First-principles data

formula & system & functional & remark & reactive adsorption energy from the gas (negative if exothermic) [eV] \\
\hline
clean monoclinic ZrO2(-111) substrate after XeF2 adsorption & coverage 0.75 per nm², reacted: split into Xe (on Zr) and 2 × F (on Zr), 2 Xe-F bonds opened & HSE06-D3//r2SCAN+rVV10 & not checked against measurements; other products may be lower & -2.95 \\
HCl adsorbed on bare monoclinic HfO2(001) & coverage 0.95 per nm², reacted: split into Cl (on Hf) and H (on O), 1 Cl-H bond opened & RPBE-D3//r2SCAN+rVV10 & not checked against measurements; the surface is metastable, as it has a lower form & -2.48 \\
Al(NMe2)3 adsorbed on α-cristobalite SiO2(101) with 4.9 single silanols per nm² & coverage 0.61 per nm², reacted: AlC6H19N3 (with H from the surface, on O) & RPBE-D3//r2SCAN+rVV10 & the same calculation in r2SCAN+rVV10 missed its lab check; counts from the monomer, though the vapour can be largely dimers; other products may be lower & -2.93 \\
N2O adsorbed on Si(100)-(2×1), with one H on each dimer atom & coverage 0.85 per nm², reacted: split into N2 (unbound) and O (on Si), 1 N-O bond opened & r2SCAN+rVV10 & not checked against measurements; other products may be lower & -4.52 \\
acetic acid adsorbed on AlN(0001), with NH2 on three in four of the top Al atoms and NH3 on the rest & coverage 1.00 per nm², reacted: split into C2H3O2 (unbound) and H (on N), 1 O-H bond opened & RPBE-D3//r2SCAN+rVV10 & not checked against measurements; the slab has an unscreened polarization field; other products may be lower & -0.80 \\
atomic N adsorbed on 4H-SiC(0001), with one OH on each top Si atom & coverage 1.02 per nm², reacted: NH (with H from the surface, on O) & rev-vdW-DF2//r2SCAN+rVV10 & not checked against measurements; an idealized termination; other products may be lower & -1.79 \\
NH2 adsorbed on germanium (100)-(2×1) with one OH and one H on every dimer, the OH groups lined up on the same side of the row & coverage 0.78 per nm², reacted: NH3 (with H from the surface, unbound) & rev-vdW-DF2//r2SCAN+rVV10 & not checked against measurements; other products may be lower & -2.54 \\
MoO2Cl2 adsorption on clean P4_2/mnm SnO2(110) & coverage 0.78 per nm², reacted: split into MoO2Cl (on O and Sn) and Cl (on Sn), 1 Mo-Cl bond opened & HSE06-D3//r2SCAN+rVV10 & not checked against measurements; depends on the slab's thickness; other products may be lower & -3.41 \\
SiMeCl3 adsorbed on bare Mo(110) & coverage 0.89 per nm², reacted: split into SiCH3 (on Mo) and 3 × Cl (on Mo), 3 Si-Cl bonds opened & rev-vdW-DF2 & the same calculation in r2SCAN+rVV10 missed its lab check; other products may be lower & -5.31 \\
AlMe3 adsorbed on amorphous Al2O3 with 7.2 OH per nm² & coverage 0.90 per nm², reacted: split into AlC2H6 (on O) and CH3 (on Al), 1 Al-C bond opened & HSE06-D3//r2SCAN+rVV10 & not checked against measurements; one small patch, and a learned potential made the glass; counts from the monomer, though the vapour can be largely dimers; the surface is metastable, as it has a lower form; other products may be lower & -1.95 \\
Pt(MeCp)Me3 adsorbed on bare Si0.5Ge0.5(100), with buckled dimers (p(2×2)) & coverage 0.82 per nm², reacted: split into PtC8H13 (on Ge and Si) and CH3 (on Si), 4 Pt-C bonds opened & ωB97M-V//r2SCAN+rVV10 & the same calculation in r2SCAN+rVV10 missed its lab check; one random arrangement of the alloy; other products may be lower & -2.73 \\
AlHMe2 adsorbed on bare Ru(0001) & coverage 0.99 per nm², reacted: split into AlCH4 (on Ru) and CH3 (on Ru), 1 Al-C bond opened & rev-vdW-DF2 & the same calculation in r2SCAN+rVV10 missed its lab check; counts from the monomer, though the vapour can be largely dimers; other products may be lower & -3.40 \\
MeOH adsorbed on amorphous InGaZnO4 with 6.9 OH per nm² & coverage 0.86 per nm², reacted: split into CH3O (on Ga) and H (on O), 1 O-H bond opened & rev-vdW-DF2//r2SCAN+rVV10 & not checked against measurements; one small patch, and a learned potential made the glass; the surface is metastable, as it has a lower form; other products may be lower & -1.11 \\
acetylacetone (enol) adsorbed on hydroxylated wurtzite ZnO(10-10), with 3.0 terminal OH, 3.0 bridging OH and 3.0 H2O per nm² & coverage 0.75 per nm², reacted: split into C5H7O2 (on Zn) and H (on O), 1 O-H bond opened & rev-vdW-DF2//r2SCAN+rVV10 & not checked against measurements; other products may be lower & -0.41 \\
clean C54-TiSi2(001) with adsorbed SiBr4 & coverage 0.64 per nm², reacted: split into SiBr2 (on Si and Ti) and 2 × Br (on Ti), 2 Br-Si bonds opened & r2SCAN+rVV10 & not checked against measurements; the thin slab distorts; the surface is metastable, as it has a lower form; other products may be lower & -4.35 \\
HF adsorbed at the bare (0001) face of β-Si3N4 & coverage 0.67 per nm², reacted: split into F (on Si) and H (on N), 1 F-H bond opened & r2SCAN+rVV10 & not checked against measurements; the surface is metastable, as it has a lower form & -4.25 \\
F* on Co(0001) with 1 ML H* in fcc hollows & coverage 1.19 per nm², reacted: HF (with H from the surface, unbound) & RPBE & not checked against measurements; other products may be lower & -3.48 \\
F2/InP(110) adsorption system with a bare substrate & coverage 0.68 per nm², reacted: split into F (on P) and F (on In), 1 F-F bond opened & ωB97M-V//r2SCAN+rVV10 & the same calculation in r2SCAN+rVV10 missed its lab check & -6.27 \\
Ti(NMe2)4 adsorbed on hydroxylated anatase TiO2(001), with 4.7 terminal OH per nm² & coverage 0.78 per nm², reacted: TiC8H25N4 (with H from the surface, on O) & HSE06-D3//r2SCAN+rVV10 & not checked against measurements; the real surface's reconstruction is left out; other products may be lower & -2.13 \\
Br2 on θ = 0.25 ML O (fcc hollows, 2×2) on Ir(111) & coverage 0.98 per nm², reacted: split into 2 × Br (on Ir), 1 Br-Br bond opened & rev-vdW-DF2 & not checked against measurements; other products may be lower & -2.86 \\
WF6 + clean bixbyite In2O3(111) system & coverage 0.56 per nm², reacted: split into WF5 (on In and O) and F (on In), 1 W-F bond opened & rev-vdW-DF2//r2SCAN+rVV10 & not checked against measurements; other products may be lower & -2.64 \\
octafluorocyclobutane adsorbed on bare TiN(100) & coverage 0.86 per nm², reacted: split into C4F6 (on Ti) and 2 × F (on Ti), 2 C-F bonds opened & rev-vdW-DF2 & the same calculation in r2SCAN+rVV10 missed its lab check; other products may be lower & -3.88 \\
Cl2 adsorbed on bare cubic TaN(100), distorted & coverage 0.65 per nm², reacted: split into 2 × Cl (on Ta), 1 Cl-Cl bond opened & RPBE & the same calculation in r2SCAN+rVV10 missed its lab check; the thin slab distorts; the surface is metastable, as it has a lower form & -5.24 \\